Calculations on rhombohedral Mg2AlTaO6 (R3, No. 146) with HSE06 hybrid DFT yield a V/N of 10.0 Å³/atom. With Meep, on r2SCAN, we obtain for hexagonal Re2Os4Ir (P63/mmc, No. 194) an extinction ratio of the wire grid at 365 nm of 44.9 dB and a wire-grid polarizer transmittance at 365 nm of 64 %.